Calculated properties

[HSE06 hybrid DFT] AgSbTeS in C2/m, monoclinic: calculated band gap = 1.25 eV